Calculated properties

ordered AlP0.25As0.5Sb0.25 (R3m, no. 160), uniaxial [0001] strain of +1%
functional: r2SCAN
remark: without LO-TO splitting
highest zone-center phonon frequency: 427 cm-1

LiIn2SbTe2 (I-4m2, no. 119), +1.5% isotropic strain within the (110) plane
functional: PBEsol
energy relative to the unstrained cell: 1.631 meV/atom
mean in-plane stress, positive in tension: 0.518 GPa